First-principles data

Q: What does PBEsol give for a sheet of Ge4SeS3?
A: The average nearest-neighbor distance ⟨dNN⟩ is 2.403 Å, the thickness t measured between outermost atomic centres is 2.507 Å, the unit-cell edge length a is 7.600 Å, the length of lattice vector b is 8.042 Å, the average distance between Se and its 3 nearest neighbours is 2.596 Å and the average distance between S and its 3 nearest neighbours is 2.472 Å.

Task: estimate the rev-vdW-DF2 result for an atomically thin sheet of PtSnMoSe6 [No. 146] (2 ML).
Answer: average nearest-neighbor distance ⟨dNN⟩ 2.530 Å and thickness t measured between outermost atomic centres 8.495 Å

Task: estimate the rev-vdW-DF2 result for a sheet of SnGeSe2 [Pmc21] (2 layers).
Answer: average nearest-neighbor distance ⟨dNN⟩ 2.634 Å, thickness t measured between outermost atomic centres 8.452 Å and mean layer spacing 5.629 Å

Q: What does PBEsol give for a (110)-oriented TaNb3 surface [No. 225] (film thickness 9.3 Å)?
A: The average nearest-neighbor distance ⟨dNN⟩ is 2.747 Å, the geometric slab thickness excluding atomic radii is 6.782 Å and the minimum atomic pair distance r_min is 2.736 Å.